| formula | space group | case | functional | result |
|---|---|---|---|---|
| Co8ZrSc3 | #160 | hafnium incorporated on the scandium sublattice (HfSc) (next to 12 Co, 1 Sc and 3 Zr), 1 of 9 replaced | optB86b-vdW | average DOS within approximately ±0.4 eV of the Fermi level 1.292 states/eV per atom |
| AgRhSr2N | #123 | - | LDA | average DOS within approximately ±0.4 eV of the Fermi level 0.372 states/eV per atom; polycrystalline shear modulus in the Voigt-Reuss-Hill approximation 42.72 GPa; Hill Young's modulus EH 110.2 GPa; elastic stiffness coefficient c11 143.3 GPa; elastic stiffness coefficient c12 25.23 GPa; elastic stiffness coefficient c13 45.04 GPa |